Calculated properties

[r2SCAN+rVV10] Si(100)-(2×1), with one F on each dimer atom, surface Si atom (bonded to 3 Si, and to O of the adsorbate; 1.4 Å below the adsorbate-free surface's top heavy atom) beside reacted AlMe2(OiPr) (turned into C5H13AlFO (with F from the slab, on Si)), coverage 0.85 per nm² (remark: other products may be lower): shortest bond length Si-Si = 2.37 Å, longest bond length Si-Si = 2.44 Å, bond length Si-O (to the adsorbate) = 1.70 Å
[ωB97M-V/SMD//B3LYP-D4 with 12 explicit outer waters] formation of [MoO3(C2H4O2)(H2O)]²⁻ from [MoO4]²⁻ and C2H6O2 in aqueous solution, ligand, in any protonation state: ethylene glycol (remark: not checked against measurements, and ωB97M-V/SMD's mean absolute error on binding constants is 1.8 log units): log10 of the equilibrium constant at 25 °C = -5.3, standard Gibbs energy of reaction at 25 °C = 30.2 kJ/mol
[r2SCAN+rVV10] adsorbate-free amorphous HfO2, etch step Cl2(g) → Cl (on 1 Hf and 1 O) + Cl (on 1 Hf) (Cl2 breaking its Cl-Cl bond), 1.19 nm² cell (remark: not checked against measurements; one patch of a glass that a learned potential made): adsorption energy before reaction (negative if bound) = -0.83 eV, reaction energy (from the separated reactants to the product) = -1.59 eV
[r2SCAN ΔSCF] a-In–Ga–Zn–O with cation ratio In:Ga:Zn = 2:2:1, Ga atom (with a share of the trapped electrons; neighbours O at 1.85, 1.87 and 1.91 Å; nearest metal In at 2.69 Å; 5.87 Å from the defect) at interstitial H (charge -1; as a hydroxyl; nearest metals Zn at 2.5 Å, In at 2.6 Å, In at 2.6 Å, Zn at 2.9 Å and Ga at 3.0 Å) (remark: not checked against measurements; a learned potential made the glass; metals trap two of the electrons, and in HSE06 such forms are almost never as stable as charge +1; includes a lasting rearrangement of the glass; without the cell's charged background, about 0.2 eV higher per unit of positive charge): core-level Ga 2p binding-energy shift (relative to its element's mean in the defect-free film) = -0.79 eV
[HISS] H-decorated O vacancy near the interface of amorphous Al2O3 on amorphous InGaZnO4, 1.4 Å into the amorphous Al2O3 from interface 2 (remark: one site in one model; a nearby site is lower; a lower state of another sort isn't counted; a lower structure may be missing; not checked against measurements): binding energy (positive if bound) relative to a free H atom (Fermi level at the CBM of amorphous InGaZnO4) = 2.62 eV
[HSE06-D3(BJ)//r2SCAN+rVV10] a-Al2O3 slab with 7.2 surface OH per nm², inhibitor layer of 1,2,4-triazole (bound by triazole + OH* → C2H2N3* + H2O), 1.11 nm² cell (remark: r2SCAN+rVV10 missed its lab check on layers' densities and losses; another form might fill its gaps; one patch of a glass that a learned potential made; sensitive to the site; some protons have moved; the slab has a lower form): saturation coverage (until sites run out or further molecules gain over 0.6 eV less than the first) = 2.7 molecules per nm²
[optB88-vdW//rev-vdW-DF2] RhH(PF3)(ads) → Rh(PF3)(ads) + H(ads) on RhAl(110) with mixed Al/Rh termination (remark: the same calculation in rev-vdW-DF2 missed its lab check): activation barrier from the adsorbed reactant = 0.30 eV
[rev-vdW-DF2] adsorbed PH3 on Al-terminated RuAl(100): zero-point energy change on adsorption = -0.01 eV, net Bader charge on the adsorbate = -1.45 e, work function change on adsorption (one adsorbate per 1.07 nm²) = 0.33 eV, highest harmonic wavenumber of the adsorbate = 1875 cm-1
[ωB97M-V//ωB97X-D3(BJ)] the gas-phase dissociative electron attachment e⁻ + BH3(SMe2) → BH2(SMe2)⁻ (as loosely held pieces) + H (remark: not checked against measurements): thermochemical threshold energy at 0 K = 2.52 eV
[HSE06] ordered Hf0.5Zr0.5O2 (#2), H substituting for O, an ordered alloy, on the 2i site with 1 Hf + 2 Zr + 1 O neighbours at a mean 2.20 Å (remark: the carriers may be the host's own; a charge may not be stable; the host's gap may be too narrow; this method missed its lab check): transition level above valence band (+1/0) = 5.12 eV, transition level below conduction band (+1/0) = 0.33 eV, transition level above valence band (0/-1) = 5.21 eV, transition level below conduction band (0/-1) = 0.24 eV
[r2SCAN ΔSCF on r2SCAN+rVV10 geometries] bare Rh(111), N atom (bonded to 2 C and Hf, and to Rh of the surface; one of 3 alike) of intact adsorbed HfCp(NMe2)3, coverage 1.01 per nm² (remark: its lab check passed, but had no case like this): core-level N 1s binding energy (from the Fermi level, calibrated to one measured line) = 398.81 eV
[transition-state theory on r2SCAN+rVV10] H/Al0.25Ga0.75N(0001), with the reaction site excluded from the H coverage, reaction CH3* + H* → CH4(g) (recombinative desorption) at two neighbouring top atoms (Ga-CH3 and Ga-H), H on three top atoms in four, 1.04 nm² cell (remark: this method missed its lab check on barriers; one random arrangement of the alloy): log10 of the rate constant of crossing the barrier in s⁻¹ (700 °C) = 0.2, log10 of the rate constant of crossing the barrier in s⁻¹ (900 °C) = 2.4, log10 of the rate constant of crossing the barrier in s⁻¹ (1100 °C) = 3.9